HSE predicts that Fe on Ga's site next to interstitial H in wurtzite GaN in P63mc (charge 0, spin 2, about Cs symmetry, nucleus: Ga with 4 N at 1.93 to 1.96 Å, 2.75 Å from the atom with the most spin, mean of 2 alike) has a nuclear quadrupole coupling constant (NQCC) of gallium-69 of -7.01 MHz, a η$_Q$ of 0.53, a Voronoi atomic spin population ρ of 0.001 electrons, a s-projected spin magnetization within the atom's PAW sphere of 0.001 electrons, a p-orbital spin population in the atom's PAW sphere of 0.001 electrons and a d-orbital spin population in the atom's PAW sphere of 0.002 electrons.